According to DFT (PBEsol), Pd7Al3 (C2/m) has a DOS near E_F (about ±0.2 eV) of 0.304 states/eV per atom.